Computed values

Compound & System & Functional & Remark & Result \\
\hline
amorphous SiO₂ slab terminated with OH at an areal density of 4.1 nm⁻² & etch step (*O)3SiCl + Cl2(g) → (*O)2SiCl2 + *OCl (Cl2 breaking the Si-O back bond), initial d(Si-O) = 1.61, 1.63, 1.64 Å and d(Si-Cl) = 2.01 Å at the reacting Si, 1.64 Å bond broken, cell area 1.45 nm² & rev-vdW-DF2//r2SCAN+rVV10 & r2SCAN+rVV10 missed its lab check on barriers; a lower path may exist; one patch of a glass that a learned potential made; one site of one small amorphous model; the surface is metastable, as it has a lower form & energy barrier from the adsorbed reactants to the transition state 2.72 eV; TS energy relative to isolated reactants 2.26 eV; activation energy of the reverse reaction 1.96 eV; overall activation energy (maximum energy increase from any state to any subsequent state) 2.72 eV \\
strained Si(001)-2x1:H (+3.0% in-plane, negative for compression) & reaction Ge2H6(g) + H* → GeH3* + GeH4(g) (exchange with a surface group; the molecule's Ge atom gives one of its own H atoms to the leaving group, and takes the surface's) at a surface Si atom, periodic surface cell, 2.51 nm² & rev-vdW-DF2//r2SCAN+rVV10 & not checked against measurements & activation barrier from the adsorbed state 1.48 eV; E_TS relative to separated reactants 1.10 eV; E_b,rev referenced to the adsorbed products 1.42 eV; energetic span δE, max(E_j − E_i) with state j after state i, desorption included 1.48 eV \\